{"compound": "bare Co(0001)", "system": "surface Co atom (bonded to 9 Co, and to Br of the adsorbate; 0.1 Å above the adsorbate-free surface's top heavy atom; one of 6 alike) beside reacted Br2 (split into 2 × Br (on Co)), coverage 1.19 per nm²", "method": "r2SCAN ΔSCF on r2SCAN+rVV10 geometries", "remark": "its calibration, in a metal, may not carry over; other products may be lower; about the mean of a spin-split line", "Co 2p3/2 binding energy (referenced to the Fermi level, calibrated to one measured line) [eV]": 778.26}